Calculated properties

amorphous In-Ga oxide (In:Ga = 1:2), Ga atom (with a share of the trapped electrons; neighbours O at 1.92, 1.94, 2.00 and 2.04 Å; nearest metal Ga at 2.49 Å; 3.25 Å from the defect) at interstitial H (charge -1; as a hydroxyl; nearest metals Ga at 2.4 Å, In at 2.6 Å, Ga at 2.7 Å, Ga at 2.8 Å and Ga at 3.1 Å) | HSE06 on r2SCAN geometries (remark: such values missed their lab check; a learned potential made the glass; metals trap two of the electrons, and in HSE06 such forms are almost never as stable as charge +1; includes a lasting rearrangement of the glass) | C_Q(⁷¹Ga) -14.1 MHz | electric-field-gradient (EFG) asymmetry η 0.24
amorphous In-Ga-Zn oxide (In:Ga:Zn = 1:4:1), Ga atom (bonded to 4 O at 1.80 to 1.85 Å), defect-free, quenched sample 3 | LAK on r2SCAN geometries (remark: such values missed their lab check; a learned potential made the glass) | C_Q(⁷¹Ga) -9.9 MHz
amorphous GaZnO_x (Ga/Zn = 1/1), Ga atom (bonded to 4 O; 1.78 Å from the defect) at an O vacancy (charge +2; the missing O was bonded to 3 Ga; nearest metals Ga at 1.8 Å, Ga at 1.8 Å, Ga at 2.3 Å, Zn at 3.3 Å and Zn at 3.4 Å) | r²SCAN (remark: such values missed their lab check; a learned potential made the glass; includes a lasting rearrangement of the glass) | C_Q(⁷¹Ga) 10.1 MHz | electric-field-gradient (EFG) asymmetry η 0.79
amorphous-phase Ga2O3, Ga atom (bonded to 4 O; 3.77 Å from the defect) at interstitial H (charge -1; as a hydroxyl; nearest metals Ga at 2.4 Å, Ga at 2.4 Å, Ga at 2.5 Å, Ga at 3.0 Å and Ga at 3.2 Å) | HSE06 on r2SCAN geometries (remark: such values missed their lab check; a learned potential made the glass; metals trap two of the electrons; the sign means little, as η is near 1) | C_Q(⁷¹Ga) -9.7 MHz
amorphous InGaO_x (In/Ga = 2/1), Ga atom (bonded to 4 O; to 5 O without the defect; 3.80 Å from the defect) at interstitial H (charge -1; as a hydroxyl; nearest metals In at 2.4 Å, In at 2.5 Å, In at 2.5 Å, In at 2.6 Å and Ga at 3.0 Å) | r²SCAN (remark: such values missed their lab check; a learned potential made the glass; metals trap two of the electrons, and in HSE06 such forms are almost never as stable as charge +1; includes a lasting rearrangement of the glass; the sign means little, as η is near 1) | C_Q(⁷¹Ga) 17.6 MHz | electric-field-gradient (EFG) asymmetry η 0.90
amorphous Ga-Zn oxide (Ga:Zn = 5:1), Ga atom (bonded to 5 O; 3.73 Å from the defect) at an O vacancy holding one H (charge +1; as H on metal; the missing O was bonded to 3 Ga; nearest metals Ga at 1.8 Å, Ga at 1.8 Å, Ga at 2.0 Å, Zn at 2.9 Å and Ga at 3.0 Å) | HSE06 on r2SCAN geometries (remark: such values missed their lab check; a learned potential made the glass) | C_Q(⁷¹Ga) -18.1 MHz
amorphous In-Ga-Zn oxide (In:Ga:Zn = 1:3:6), Ga atom (bonded to 5 O; 3.61 Å from the defect) at an O vacancy holding two H (charge 0; as two H on metals; the missing O was bonded to 2 Ga and 1 Zn; nearest metals Ga at 1.8 Å, Ga at 1.9 Å, Zn at 2.5 Å, Ga at 2.6 Å and Zn at 3.2 Å) | LAK on r2SCAN geometries (remark: such values missed their lab check; a learned potential made the glass) | C_Q(⁷¹Ga) -16.0 MHz
amorphous GaZnO_x (Ga/Zn = 2/1), Ga atom (bonded to 4 O; 3.40 Å from the defect) at an O vacancy holding one H (charge +1; as H on metal; the missing O was bonded to 2 Ga and 1 Zn; nearest metals Zn at 1.7 Å, Ga at 1.8 Å, Ga at 3.1 Å, Ga at 3.3 Å and Ga at 3.3 Å) | r²SCAN (remark: such values missed their lab check; a learned potential made the glass; the sign means little, as η is near 1) | C_Q(⁷¹Ga) 16.0 MHz | electric-field-gradient (EFG) asymmetry η 0.91
amorphous In-Ga oxide (In:Ga = 3:1), Ga atom (bonded to 5 O; 3.91 Å from the defect) at an O vacancy holding one H (charge +1; as H on metal; the missing O was bonded to 4 In; nearest metals In at 1.9 Å, In at 2.3 Å, In at 2.6 Å, In at 2.8 Å and In at 3.3 Å) | LAK on r2SCAN geometries (remark: such values missed their lab check; a learned potential made the glass) | C_Q(⁷¹Ga) 22.8 MHz
amorphous InGaO_x (In/Ga = 1/5), Ga atom (bonded to 4 O; to 5 O without the defect; 2.24 Å from the defect) at an O vacancy holding one H (charge -1; as H on metal; the missing O was bonded to 3 Ga; nearest metals Ga at 1.9 Å, Ga at 2.1 Å, Ga at 2.2 Å, Ga at 3.2 Å and Ga at 3.3 Å) | LAK on r2SCAN geometries (remark: such values missed their lab check; a learned potential made the glass; metals trap two of the electrons, and in HSE06 such forms are almost never as stable as charge +1) | C_Q(⁷¹Ga) 21.7 MHz
amorphous In-Ga-Zn oxide (In:Ga:Zn = 2:3:1), Ga atom (bonded to 4 O; 3.47 Å from the defect) at an O vacancy (charge 0; the missing O was bonded to 3 In; nearest metals In at 1.8 Å, In at 2.0 Å, In at 2.5 Å, Zn at 3.4 Å and Ga at 3.5 Å) | LAK on r2SCAN geometries (remark: such values missed their lab check; a learned potential made the glass; the sign means little, as η is near 1) | C_Q(⁷¹Ga) -18.3 MHz
non-crystalline In–Ga–Zn oxide with [In]:[Ga]:[Zn] = 3:2:1, Ga atom (with a share of the trapped electrons; neighbours O at 1.86, 1.89 and 1.95 Å; nearest metal Zn at 2.71 Å; 1.67 Å from the defect) at an O vacancy (charge 0; the missing O was bonded to 2 In, 1 Ga and 1 Zn; nearest metals Zn at 1.5 Å, Ga at 1.7 Å, In at 2.2 Å, In at 2.7 Å and In at 3.2 Å) | HSE06 on r2SCAN geometries (remark: such values missed their lab check; a learned potential made the glass; the sign means little, as η is near 1) | C_Q(⁷¹Ga) 13.0 MHz | electric-field-gradient (EFG) asymmetry η 0.90